monoclinic ordered NiSi₀.₂₅Ge₀.₇₅ (#6), biaxially strained by -1.6% in the (100) plane by r2SCAN meta-GGA → electronic density of states near the Fermi level (within about 0.2 eV) 0.253 states/eV per atom, E(ε) − E(0) 5.236 meV/atom, avg. in-plane stress (+ = tension) -3.848 GPa
Hf4C3N (Pm-3m) by LAK → electronic density of states near the Fermi level (within about 0.2 eV) 0.141 states/eV per atom
tetragonal nickel sulphide (NiS) (#129) by DFT-LDA → electronic density of states near the Fermi level (within about 0.2 eV) 1.028 states/eV per atom, ⟨v_F⟩ 3.453 10⁵ m/s
cubic Ba₂TiRuO₆ (#225) by r2SCAN meta-GGA (remark: doubtful: the cells may be in different spin or electronic states, so their differences needn't come from the stated change) → electronic density of states near the Fermi level (within about 0.2 eV) 0.677 states/eV per atom
stannite-type Cu₂ZnGeTe₄ by r2SCAN meta-GGA (remark: doubtful) → electronic density of states near the Fermi level (within about 0.2 eV) 0.042 states/eV per atom
cubic LiCaAgAl (#216), under an applied pressure of 7.5 GPa by DFT (PBEsol) → electronic density of states near the Fermi level (within about 0.2 eV) 0.533 states/eV per atom, ⟨v_F⟩ 4.629 10⁵ m/s
hexagonal Ta₂WN₃ (#174) by DFT (PBE) → electronic density of states near the Fermi level (within about 0.2 eV) 0.395 states/eV per atom
trigonal Ge₂SbGaTe₅ (#156), biaxially strained by +1% in the (0001) plane by PBE+rVV10L (remark: doubtful) → electronic density of states near the Fermi level (within about 0.2 eV) 0.255 states/eV per atom
monoclinic FeCoPt (#12), (100) plane strained biaxially by +3%, remaining dimensions unchanged by DFT (PBEsol) → electronic density of states near the Fermi level (within about 0.2 eV) 0.984 states/eV per atom, spin polarization near the Fermi level -66.93 %, largest on-site spin moment 2.817 μB, avg. in-plane stress (+ = tension) 13.45 GPa
hexagonal TiCu (#187) by DFT (PBEsol) → electronic density of states near the Fermi level (within about 0.2 eV) 1.078 states/eV per atom, ⟨v_F⟩ 2.862 10⁵ m/s
cubic gallium monosulfide (GaS) (#225) by PBEsol+D3 → electronic density of states near the Fermi level (within about 0.2 eV) 0.399 states/eV per atom, ⟨v_F⟩ 9.186 10⁵ m/s, relative energy E_rel (reference: P63/mmc structure) 156.8 meV/atom
rock-salt titanium(III) nitride by DFT (PBEsol) → electronic density of states near the Fermi level (within about 0.2 eV) 0.405 states/eV per atom, ⟨v_F⟩ 7.284 10⁵ m/s, arithmetic mean of the Voigt and Reuss shear moduli 198.9 GPa, Young's modulus (Voigt–Reuss–Hill average) 489.9 GPa, second-order elastic constant C11 644.4 GPa, second-order elastic constant C12 134.0 GPa [experiment: shear modulus 173 GPa (Brillouin scattering), Young's modulus 350 GPa, C11 625 GPa (cubic), C12 171 GPa (cubic)]
Mn2FeCo (Pmm2), +2% uniaxial strain along [001] by DFT (PBE) (remark: doubtful) → electronic density of states near the Fermi level (within about 0.2 eV) 1.175 states/eV per atom, ⟨v_F⟩ 2.674 10⁵ m/s, E(ε) − E(0) 5.395 meV/atom, σ_uniaxial (tensile > 0) 8.065 GPa
tetragonal NiCoAl₂ (#123) by DFT (PBE) → electronic density of states near the Fermi level (within about 0.2 eV) 0.573 states/eV per atom, ⟨v_F⟩ 3.726 10⁵ m/s
ZrHfGeN (R3m), -1.5% uniaxial strain along [0001] by DFT (PBEsol) → electronic density of states near the Fermi level (within about 0.2 eV) 0.434 states/eV per atom, ⟨v_F⟩ 5.861 10⁵ m/s, σ_uniaxial (tensile > 0) -2.096 GPa
BaMgIrO4 (I4mm) by DFT (PBEsol) → electronic density of states near the Fermi level (within about 0.2 eV) 0.522 states/eV per atom, spin polarization near the Fermi level -40.93 %, largest on-site spin moment 0.531 μB